Simulation summary

Compound & Space group & Functional & Average interband contribution to Im(ε) in the 800–2500 nm range \\
\hline
Au9 La1 Zn3 & C2/m & DFT (r2SCAN) & 54 \\